Relaxed structures from a DFT study of these cases:
- a Si dangling bond (backed by three N) with B in place of the Si near the interface of Si3N4 on the polar faces of GaN
- a Si dangling bond (backed by three N) near the interface of Si3N4 on the polar faces of GaN

They can include metastable forms and reference structures, such as a clean host or a free molecule. Learned potentials proposed many of the starting structures, and made any amorphous part.

A periodic cell (BGa75H20N146Si49), relaxed in r2SCAN:
291
Lattice="11.4786 0 0 -0.4415 11.4701 0 -0.2932 -0.2245 23.9293" pbc="T T T"
H 7.254 10.28 0.015
N 10.159 1.223 0.444
N 0.02 6.619 0.539
N 6.172 4.914 0.597
N 9.188 4.388 0.704
N 1.684 0.42 0.828
N 6.995 1.949 0.801
N 0.755 3.555 0.838
N 3.041 5.747 0.829
N 5.271 8.044 0.836
N 2.166 8.84 0.813
N 10.537 9.622 0.777
N 4.302 11.07 0.782
N 3.843 2.702 0.856
N 8.301 7.337 0.916
N 7.417 10.386 1.005
Ga 8.74 2.482 1.258
Ga 4.77 6.195 1.282
Ga 1.784 7.012 1.345
Ga 10.128 7.827 1.345
Ga 9.232 10.959 1.312
Ga 6.53 0.254 1.443
Ga 3.37 0.884 1.448
Ga 0.402 1.666 1.355
Ga 5.69 3.154 1.416
Ga 10.947 4.865 1.422
Ga 7.821 5.538 1.414
Ga 0.842 10.169 1.375
Ga 2.575 4.066 1.462
Ga 6.995 8.593 1.541
Ga 3.922 9.304 1.468
N 0.357 1.729 3.332
N 8.797 2.49 3.27
N 10.966 4.821 3.34
N 7.866 5.535 3.347
N 4.826 6.29 3.302
N 1.695 7.074 3.332
N 10.105 7.834 3.304
N 0.815 10.11 3.35
N 9.22 10.926 3.292
N 6.533 0.183 3.395
N 3.474 0.932 3.398
N 5.657 3.249 3.364
N 2.568 3.988 3.401
N 7 8.598 3.445
N 3.912 9.342 3.389
Ga 3.039 5.796 3.949
Ga 1.681 0.437 3.982
Ga 10.093 1.224 3.989
Ga 7.014 1.981 3.956
Ga 3.899 2.72 4.02
Ga 0.801 3.498 3.995
Ga 9.204 4.26 3.969
Ga 6.1 5.024 4.002
Ga -0.048 6.591 4.008
Ga 8.348 7.317 3.997
Ga 5.228 8.051 4.022
Ga 2.124 8.847 4.004
Ga 10.531 9.634 3.968
Ga 7.455 10.411 3.996
Ga 4.344 11.137 4.043
N 7.006 1.978 5.926
N 0.808 3.502 5.949
N 9.212 4.267 5.923
N 6.113 5.025 5.946
N 3.027 5.797 5.923
N 8.342 7.333 5.941
N 10.528 9.638 5.928
N 7.453 10.403 5.949
N 1.687 0.447 5.955
N 10.093 1.214 5.952
N 3.902 2.733 5.97
N -0.064 6.574 5.954
N 5.225 8.079 5.964
N 2.13 8.865 5.955
N 4.342 11.147 5.988
Ga 6.559 0.198 6.591
Ga 3.446 0.955 6.614
Ga 0.38 1.723 6.62
Ga 8.762 2.485 6.58
Ga 5.673 3.236 6.584
Ga 2.578 4.018 6.588
Ga 10.978 4.781 6.583
Ga 7.882 5.545 6.554
Ga 4.783 6.29 6.59
Ga 1.716 7.075 6.581
Ga 10.102 7.868 6.591
Ga 7.001 8.612 6.561
Ga 3.896 9.357 6.597
Ga 0.81 10.14 6.612
Ga 9.215 10.902 6.604
N 8.759 2.493 8.534
N 5.666 3.233 8.537
N 2.577 4.016 8.549
N 10.991 4.786 8.536
N 7.878 5.561 8.493
N 4.787 6.283 8.538
N 1.718 7.083 8.526
N 10.108 7.899 8.542
N 6.995 8.621 8.508
N 3.892 9.351 8.54
N 6.547 0.19 8.553
N 3.446 0.962 8.57
N 0.389 1.723 8.593
N 0.817 10.142 8.585
N 9.214 10.904 8.566
Ga 9.204 4.297 9.124
Ga -0.054 6.597 9.132
Ga 8.333 7.35 9.114
Ga 5.233 8.077 9.134
Ga 10.086 1.224 9.193
Ga 6.992 1.975 9.184
Ga 3.896 2.747 9.211
Ga 0.833 3.511 9.237
Ga 6.127 5.013 9.153
Ga 3.013 5.796 9.196
Ga 2.134 8.854 9.216
Ga 7.442 10.392 9.181
Ga 4.318 11.136 9.17
Ga 1.707 0.437 9.278
Ga 10.546 9.674 9.277
N 9.198 4.341 11.049
N 8.344 7.377 11.03
N 10.064 1.243 11.134
N 6.14 4.985 11.105
N 3.004 5.801 11.143
N -0.059 6.635 11.054
N 5.245 8.046 11.071
N 4.277 11.093 11.108
N 6.992 1.961 11.154
N 3.894 2.757 11.169
N 0.828 3.528 11.236
N 2.144 8.833 11.176
N 7.428 10.394 11.153
N 1.716 0.427 11.26
N 10.554 9.741 11.313
Ga 6.474 0.156 11.714
Ga 8.774 2.565 11.698
Ga 10.961 4.868 11.652
Ga 7.871 5.623 11.713
Ga 4.796 6.252 11.704
Ga 10.091 7.897 11.729
Ga 6.997 8.586 11.7
Ga 3.931 9.282 11.745
Ga 5.666 3.218 11.773
Ga 1.674 7.052 11.817
Ga 3.488 0.963 11.861
Ga 0.352 1.712 11.852
Ga 2.602 4.052 11.927
Ga 9.127 10.999 11.863
Ga 0.928 10.106 12.009
H 3.75 1.117 13.441
H 0.221 1.524 13.392
N 6.102 0.002 13.549
N 8.95 2.953 13.55
N 10.795 5.204 13.587
N 8.082 5.778 13.63
N 5.011 6.105 13.602
N 9.995 7.823 13.628
N 6.981 8.284 13.591
N 1.4 7.135 13.742
N 4.057 8.685 13.741
N 2.946 4.278 13.806
N 9.027 -0.004 13.935
N 5.575 3.138 13.868
H -0.014 4.54 14.008
N 1.565 9.826 13.966
H 6.547 3.389 14.087
Si 9.151 4.575 14.082
Si 8.399 7.422 14.149
H 4.264 9.624 14.119
Si 5.493 7.613 14.195
Si -0.22 6.842 14.268
Si 4.552 4.654 14.361
H 0.444 2.668 14.468
Si 2.382 8.345 14.484
H 9.325 10.968 14.484
Si 5.602 1.334 14.58
Si 6.961 11.177 14.619
Si 8.839 1.717 14.713
N 0.548 3.407 15.168
N 7.258 1.377 15.28
Si 2.173 3.911 15.279
Si 0.9 10.61 15.265
N 1.529 0.816 15.536
N 10.674 10.656 15.688
N 9.198 4.333 15.75
N 4.66 0.467 15.913
N 10.096 1.841 15.916
N 3.369 2.748 15.863
N 5.692 7.654 15.908
N 8.467 7.863 15.857
N 6.589 10.178 15.93
N -0.392 6.793 16.02
N 4.707 4.843 16.092
Si 10.606 3.467 16.188
N 2.806 8.052 16.172
Si -0.101 0.815 16.295
Si 3.03 1.188 16.306
H 9.031 5.123 16.358
N 1.95 5.26 16.412
Si 7.037 8.592 16.444
Si 9.8 7.59 16.904
Si 4.376 7.934 16.906
N 1.29 10.033 16.907
Si 5.274 10.871 16.924
Si 4.543 3.353 16.992
H 6.423 2.066 17.058
Si 3.448 5.403 17.213
Si 0.495 5.759 17.163
Si -0.362 10.206 17.309
N 4.251 9.585 17.541
N 11.059 4.22 17.628
Si 2.512 9.171 17.611
N 5.707 2.374 17.723
H 6.81 6.027 17.854
N 10.298 8.924 17.947
N -0.138 0.327 18.017
N 2.639 1.365 17.968
N 9.387 6.441 18.098
N 4.061 6.71 18.11
N 6.87 0.13 18.173
N 3.506 4.012 18.211
N 7.088 8.773 18.157
H 2.1 0.62 18.384
N 0.598 6.762 18.594
H 8.71 2.155 18.737
Si 7.922 5.995 18.817
Si 7.382 10.367 18.882
Si 2.678 2.757 18.97
N 9.642 2.216 19.137
Si 10.06 3.895 19.08
Si 5.953 1.295 19.153
N 2.107 8.856 19.345
Si 10.37 0.697 19.431
N 8.358 4.453 19.417
Si 10.56 6.525 19.379
N 8.985 10.682 19.515
Si 6.493 8.139 19.723
Si 10.113 9.305 19.654
Si 4.274 6.287 19.839
N 4.985 -0.009 19.956
N 1.265 3.036 19.955
Si 1.597 7.276 19.952
N 10.927 4.998 20.087
N 3.753 2.387 20.243
N 5.412 4.937 20.192
N 2.557 5.867 20.281
N 7.485 6.875 20.259
N 9.891 7.781 20.329
N 4.888 7.941 20.282
N 6.636 9.771 20.315
N 6.401 2.506 20.366
N 2.155 0.335 20.519
Si 7.089 4.086 20.497
Si 1.115 4.661 20.618
N -0.021 9.899 20.604
Si 1.725 10.079 20.588
Si 3.783 0.783 20.816
Si 4.919 3.404 20.812
Si 4.781 9.759 20.803
Si 1.141 1.615 21.065
H -0.382 10.711 21.122
N 11 0.943 21.151
Si 8.681 7.381 21.478
H 0.159 8.241 21.539
N 0.689 7.371 21.575
N 3.144 9.888 21.675
Si 7.259 10.109 21.916
N 8.36 0.297 22.143
N 7.261 4.277 22.285
N 0.758 4.833 22.325
N 8.199 8.76 22.324
N 9.509 6.015 22.365
N 5.532 10.158 22.403
H 7.561 0.835 22.501
N 4.086 0.942 22.495
Si 9.802 1.265 22.503
N 1.706 2.334 22.54
N 10.1 3.038 22.523
N 4.73 3.598 22.515
Si -0.189 6.231 22.648
Si 8.925 4.391 22.868
Si 0.379 3.356 23.046
Si 4.053 10.828 22.964
Si 3.479 2.426 23.064
B 5.955 4.199 23.105
H 5.031 7.933 23.75
H 1.924 8.615 23.719
H 10.168 9.384 23.685
H 7.956 7.264 23.835

A periodic cell (BGa75H20N146Si49), relaxed in HSE06:
291
Lattice="11.4786 0 0 -0.4415 11.4701 0 -0.2932 -0.2245 23.9293" pbc="T T T"
H 7.254 10.276 0.016
N 10.161 1.22 0.445
N 0.018 6.617 0.533
N 6.174 4.911 0.595
N 9.19 4.386 0.7
N 1.685 0.417 0.848
N 6.997 1.945 0.819
N 0.757 3.552 0.834
N 3.042 5.745 0.849
N 5.272 8.042 0.845
N 2.166 8.838 0.82
N 10.537 9.62 0.786
N 4.305 11.065 0.776
N 3.845 2.7 0.852
N 8.303 7.337 0.918
N 7.418 10.381 1.004
Ga 8.743 2.48 1.259
Ga 4.772 6.193 1.287
Ga 1.781 7.01 1.347
Ga 10.129 7.825 1.349
Ga 9.231 10.956 1.315
Ga 6.532 0.248 1.446
Ga 3.375 0.882 1.446
Ga 0.403 1.666 1.357
Ga 5.691 3.152 1.416
Ga 10.95 4.863 1.416
Ga 7.823 5.536 1.411
Ga 0.842 10.166 1.385
Ga 2.576 4.061 1.463
Ga 6.996 8.59 1.546
Ga 3.922 9.302 1.473
N 0.356 1.727 3.335
N 8.799 2.488 3.272
N 10.967 4.818 3.336
N 7.867 5.531 3.345
N 4.828 6.287 3.306
N 1.694 7.071 3.334
N 10.106 7.83 3.308
N 9.22 10.923 3.295
N 6.534 0.178 3.398
N 3.477 0.929 3.398
N 5.657 3.247 3.364
N 2.569 3.983 3.402
N 7.002 8.594 3.449
N 3.913 9.339 3.393
N 0.815 10.106 3.358
Ga 3.039 5.792 3.946
Ga 1.683 0.435 3.98
Ga 10.093 1.221 3.991
Ga 7.015 1.978 3.953
Ga 3.901 2.716 4.02
Ga 0.801 3.496 3.995
Ga 9.205 4.257 3.968
Ga 6.102 5.02 4.003
Ga -0.048 6.586 4.009
Ga 8.348 7.312 3.999
Ga 5.229 8.048 4.026
Ga 2.125 8.842 4.008
Ga 10.53 9.631 3.972
Ga 7.455 10.408 4
Ga 4.345 11.134 4.045
N 7.007 1.973 5.925
N 0.809 3.498 5.95
N 9.212 4.264 5.923
N 6.114 5.021 5.947
N 3.027 5.793 5.923
N 8.343 7.328 5.944
N 10.528 9.634 5.932
N 1.688 0.444 5.955
N 10.093 1.21 5.954
N 3.903 2.728 5.97
N -0.064 6.57 5.956
N 5.226 8.075 5.967
N 2.131 8.86 5.958
N 7.454 10.398 5.953
N 4.343 11.142 5.99
Ga 6.559 0.194 6.592
Ga 3.447 0.95 6.614
Ga 0.381 1.719 6.619
Ga 8.762 2.482 6.579
Ga 5.674 3.232 6.583
Ga 2.579 4.014 6.587
Ga 10.978 4.777 6.584
Ga 7.882 5.54 6.556
Ga 4.783 6.286 6.59
Ga 1.717 7.07 6.581
Ga 10.102 7.863 6.592
Ga 7.001 8.608 6.563
Ga 3.897 9.353 6.599
Ga 0.81 10.136 6.611
Ga 9.215 10.897 6.606
N 8.758 2.489 8.534
N 5.667 3.229 8.537
N 2.578 4.011 8.549
N 10.991 4.782 8.537
N 7.878 5.556 8.495
N 4.787 6.278 8.539
N 1.718 7.077 8.527
N 10.107 7.893 8.544
N 6.995 8.617 8.511
N 3.893 9.345 8.542
N 6.548 0.185 8.555
N 3.447 0.956 8.571
N 0.389 1.719 8.592
N 0.816 10.137 8.584
N 9.213 10.899 8.569
Ga 9.205 4.292 9.125
Ga -0.054 6.592 9.134
Ga 8.333 7.345 9.116
Ga 5.234 8.071 9.136
Ga 10.086 1.22 9.191
Ga 6.992 1.971 9.184
Ga 3.896 2.742 9.21
Ga 0.834 3.507 9.234
Ga 6.127 5.008 9.153
Ga 3.013 5.791 9.197
Ga 2.134 8.849 9.215
Ga 7.441 10.387 9.184
Ga 4.32 11.13 9.171
Ga 1.706 0.432 9.274
Ga 10.546 9.669 9.278
N 8.342 7.371 11.032
N 10.063 1.238 11.133
N 9.199 4.335 11.051
N 6.141 4.978 11.107
N 3.004 5.798 11.145
N -0.06 6.629 11.056
N 5.245 8.038 11.074
N 4.281 11.084 11.11
N 6.992 1.957 11.154
N 3.894 2.752 11.168
N 0.829 3.525 11.233
N 2.143 8.828 11.176
N 7.427 10.388 11.158
N 1.716 0.42 11.254
N 10.553 9.735 11.314
Ga 6.475 0.153 11.718
Ga 8.774 2.559 11.698
Ga 10.961 4.862 11.652
Ga 7.872 5.617 11.714
Ga 4.798 6.244 11.707
Ga 10.089 7.89 11.731
Ga 6.997 8.579 11.703
Ga 3.93 9.273 11.743
Ga 0.355 1.708 11.843
Ga 5.664 3.212 11.773
Ga 1.673 7.048 11.818
Ga 3.488 0.955 11.856
Ga 2.604 4.048 11.926
Ga 9.127 10.995 11.858
Ga 0.927 10.101 12.005
H 3.73 1.106 13.44
H 0.226 1.522 13.39
N 6.108 0.018 13.556
N 8.951 2.948 13.55
N 10.799 5.196 13.589
N 8.085 5.769 13.63
N 5.013 6.091 13.605
N 9.99 7.811 13.629
N 6.978 8.27 13.594
N 1.393 7.137 13.743
N 4.054 8.674 13.741
N 2.943 4.276 13.808
N 9.027 0.001 13.943
N 5.572 3.129 13.877
H -0.014 4.535 14.013
N 1.562 9.823 13.968
H 6.541 3.385 14.093
Si 9.157 4.569 14.079
H 4.264 9.608 14.121
Si 8.396 7.41 14.151
Si 5.49 7.601 14.195
Si -0.224 6.835 14.268
Si 4.546 4.644 14.367
H 0.452 2.662 14.482
Si 2.378 8.344 14.484
H 9.324 10.976 14.492
Si 5.614 1.342 14.593
Si 6.962 11.186 14.626
Si 8.846 1.718 14.719
N 0.553 3.405 15.176
N 7.265 1.379 15.292
Si 2.176 3.916 15.286
Si 0.905 10.608 15.269
N 1.536 0.813 15.544
N 9.203 4.326 15.746
N 10.681 10.66 15.689
N 4.666 0.477 15.915
N 10.107 1.842 15.916
N 3.369 2.752 15.864
N 5.69 7.652 15.907
N 8.464 7.857 15.858
N 6.588 10.179 15.93
N -0.398 6.787 16.019
N 4.697 4.841 16.097
Si 10.61 3.466 16.188
N 2.806 8.051 16.173
Si -0.091 0.815 16.298
Si 3.036 1.192 16.309
H 9.033 5.114 16.355
N 1.945 5.259 16.42
Si 7.035 8.591 16.438
Si 9.798 7.585 16.904
Si 4.376 7.936 16.904
N 1.29 10.03 16.907
Si 5.276 10.874 16.924
Si 4.535 3.353 16.998
H 6.411 2.057 17.06
Si 3.442 5.404 17.217
Si 0.485 5.757 17.165
Si -0.361 10.206 17.309
N 4.248 9.586 17.531
N 11.054 4.224 17.629
Si 2.513 9.166 17.606
N 5.697 2.367 17.723
H 6.811 6.033 17.859
N 10.297 8.922 17.942
N -0.135 0.326 18.017
N 2.642 1.371 17.969
N 9.39 6.438 18.1
N 4.058 6.713 18.109
N 6.86 0.13 18.174
N 3.507 4.015 18.219
N 7.085 8.775 18.154
H 2.104 0.627 18.385
N 0.595 6.763 18.591
H 8.698 2.165 18.804
Si 7.925 5.997 18.821
Si 7.378 10.369 18.876
Si 2.684 2.757 18.976
N 9.653 2.222 19.138
Si 10.063 3.902 19.079
Si 5.942 1.298 19.152
N 2.11 8.853 19.339
Si 10.375 0.698 19.432
N 8.361 4.457 19.425
Si 10.561 6.529 19.382
N 8.983 10.685 19.506
Si 10.111 9.308 19.645
Si 6.493 8.14 19.718
Si 4.273 6.289 19.834
Si 1.594 7.274 19.944
N 4.988 -0.01 19.957
N 1.27 3.042 19.957
N 10.932 5.002 20.087
N 3.756 2.38 20.249
N 5.41 4.939 20.199
N 2.555 5.87 20.277
N 7.483 6.875 20.259
N 9.885 7.786 20.326
N 4.889 7.945 20.274
N 6.637 9.771 20.311
N 6.4 2.514 20.357
N 2.154 0.336 20.512
Si 7.083 4.098 20.499
Si 1.118 4.668 20.616
N -0.018 9.9 20.587
Si 1.727 10.079 20.574
Si 3.782 0.773 20.82
Si 4.922 3.4 20.814
Si 4.785 9.765 20.795
Si 1.147 1.62 21.062
H -0.376 10.712 21.106
N 11.007 0.941 21.154
Si 8.677 7.382 21.474
H 0.144 8.23 21.512
N 0.678 7.364 21.556
N 3.15 9.9 21.661
Si 7.263 10.105 21.91
N 8.371 0.289 22.146
N 7.26 4.274 22.285
N 0.759 4.833 22.323
N 8.192 8.754 22.323
N 9.506 6.013 22.36
N 5.535 10.159 22.394
H 7.57 0.83 22.485
N 4.084 0.938 22.496
Si 9.809 1.26 22.508
N 1.71 2.337 22.537
N 10.103 3.034 22.526
N 4.737 3.592 22.516
Si -0.196 6.226 22.638
Si 8.926 4.387 22.866
Si 0.38 3.354 23.043
Si 4.058 10.827 22.957
Si 3.482 2.425 23.06
B 5.959 4.195 23.104
H 1.921 8.617 23.73
H 10.171 9.381 23.697
H 7.962 7.27 23.839
H 5.032 7.932 23.762
